Simulation summary

cubic Y$_2$O$_3$ (Ia$\bar{3}$), complex formed by a F dopant on an O site and a F dopant on an O site, charge +1, spin 1/2, about C1 symmetry, nucleus: F with 4 Y at 2.29 to 2.42 Å, part of the defect, 2.42 Å from the atom with the most spin; HSE06 hybrid DFT (remark: this charge is never the stable one); Voronoi atomic spin population ρ 0.092 electrons; spin-up minus spin-down s occupation in the atom's PAW sphere 0.002 electrons; site-projected net spin of p character (PAW sphere) 0.010 electrons
HfSiO4 (I41/amd), B on Si's site next to interstitial H, charge +1, spin 1/2, about C1 symmetry, nucleus: Hf with 8 O at 2.05 to 2.33 Å, 2.33 Å from the atom with the most spin; r2SCAN on HSE06 geometries; Voronoi atomic spin population ρ -0.008 electrons
zinc-blende GaP, Sn dopant on a P site, charge +1, spin 1, about C3v symmetry, nucleus: Ga with 3 P at 2.35 Å and 1 Sn at 2.53 Å, 2.53 Å from the atom with the most spin; DD-PBE0 on HSE06 geometries (remark: the ground state is unsure); Voronoi atomic spin population ρ 0.001 electrons
hexagonal La$_2$O$_3$ (P$\bar{3}$m1), complex formed by a Hf dopant on a La site and a H interstitial, charge -1, spin 1/2, about Cs symmetry, nucleus: La with 7 O at 2.39 to 2.93 Å, with the most spin, mean of 2 alike; HSE06 hybrid DFT (remark: a lower, rearranged state exists; the cell is far too small for this state); Voronoi atomic spin population ρ 0.117 electrons; spin-up minus spin-down s occupation in the atom's PAW sphere 0.001 electrons; site-projected net spin of p character (PAW sphere) 0.005 electrons; d-projected spin magnetization within the atom's PAW sphere 0.045 electrons; f-projected spin magnetization within the atom's PAW sphere 0.010 electrons
wurtzite AlN (P6$_3$mc), complex formed by a Sc dopant on an Al site and a Ti dopant on an Al site, charge 0, spin 1/2, about Cs symmetry, nucleus: Al with 4 N at 1.88 to 1.91 Å, 3.02 Å from the atom with the most spin; PBEsol on HSE06 geometries; Voronoi atomic spin population ρ 0.010 electrons
zinc-blende Si$_{0.5}$Ge$_{0.5}$, Tc dopant on a Si site, an ordered alloy, charge 0, spin 1/2, about D2d symmetry, nucleus: Si with 4 Ge at 2.40 to 2.41 Å, 3.93 Å from the atom with the most spin, mean of 4 alike; PBEsol on HSE06 geometries (remark: another electronic state than HSE06's; not a gapped ground state in this method); Voronoi atomic spin population ρ 0.010 electrons
low quartz (SiO$_2$), complex formed by an Al dopant on a Si site and a Sn dopant on a Si site, charge 0, spin 1/2, about C1 symmetry, nucleus: Si with 4 O at 1.60 to 1.62 Å, 4.62 Å from the atom with the most spin; HSE06 hybrid DFT (remark: HSE06, which gave the structure, may spread the hole too far); Voronoi atomic spin population ρ 0.000 electrons
monoclinic ZrO$_2$ (P2$_1$/c), complex formed by a C dopant on an O site and a Cl dopant on an O site, charge -2, spin 1/2, on the O site with 4 Zr at a mean 2.21 Å and the O site with 3 Zr at a mean 2.09 Å, about C1 symmetry, nucleus: Zr with 7 O at 2.06 to 2.29 Å, 5.55 Å from the atom with the most spin; r2SCAN on HSE06 geometries; Voronoi atomic spin population ρ 0.007 electrons
rutile SnO$_2$, complex formed by an In dopant on a Sn site and a Nb dopant on a Sn site, charge +1, spin 1/2, about Cs symmetry, nucleus: Sn with 6 O at 2.06 to 2.08 Å, 3.7 Å from the atom with the most spin; r2SCAN on HSE06 geometries; Voronoi atomic spin population ρ -0.001 electrons
monoclinic HfO$_2$, complex formed by an Al dopant on a Hf site and a Cu interstitial, charge -1, spin 1/2, about C1 symmetry, nucleus: Hf with 7 O at 2.08 to 2.28 Å and 1 Cu at 2.60 Å, 2.6 Å from the atom with the most spin; PBEsol on HSE06 geometries (remark: this charge is never the stable one); Voronoi atomic spin population ρ 0.136 electrons
α-Al2O3 (R-3c), Ir on Al's site, charge -2, spin 1, about C3 symmetry, nucleus: Ir with 6 O at 2.13 to 2.32 Å, part of the defect and with the most spin; r2SCAN on HSE06 geometries (remark: this charge is never the stable one); Voronoi atomic spin population ρ 1.515 electrons
4H-SiC, complex formed by a F dopant on a C site and a Ti dopant on a Si site, 4H polytype, charge 0, spin 1/2, on the hexagonal site of Si and the quasi-cubic site of C, about Cs symmetry, nucleus: C with 4 Si at 1.85 to 1.89 Å, 3.53 Å from the atom with the most spin, mean of 2 alike; r2SCAN on HSE06 geometries; Voronoi atomic spin population ρ 0.018 electrons
zinc-blende InP, complex formed by an O dopant on a P site and a Si dopant on an In site, charge +1, spin 1/2, about Cs symmetry, nucleus: In with 3 P at 2.54 to 2.56 Å, with the most spin, mean of 2 alike; DD-PBE0 on HSE06 geometries (remark: this charge is never the stable one); Voronoi atomic spin population ρ 0.201 electrons
cubic In$_2$O$_3$, complex formed by a N dopant on an O site and a Zn dopant on an In site, charge +3, spin 1/2, on the In site with 6 O at a mean 2.19 Å, about C1 symmetry, nucleus: In with 5 O at 2.07 to 2.17 Å, 3.69 Å from the atom with the most spin; DD-PBE0 on HSE06 geometries; Voronoi atomic spin population ρ 0.001 electrons
Si-I, complex formed by a substitutional Zn dopant and a Co interstitial, charge 0, spin 1/2, about Cs symmetry, nucleus: Zn with 4 Si at 2.29 to 2.60 Å and 1 Co at 2.40 Å, part of the defect, 2.4 Å from the atom with the most spin; HSE06 hybrid DFT (remark: the ground state is unsure; may be spin-contaminated); Voronoi atomic spin population ρ -0.056 electrons; spin-up minus spin-down s occupation in the atom's PAW sphere -0.001 electrons; site-projected net spin of p character (PAW sphere) -0.020 electrons; d-projected spin magnetization within the atom's PAW sphere -0.011 electrons
cubic diamond (C), complex formed by a substitutional N dopant and a substitutional S dopant, charge +2, spin 1/2, about C3v symmetry, nucleus: C with 3 C at 1.52 to 1.53 Å and 1 S at 1.68 Å, 2.95 Å from the atom with the most spin, mean of 3 alike; r2SCAN on HSE06 geometries; Voronoi atomic spin population ρ 0.001 electrons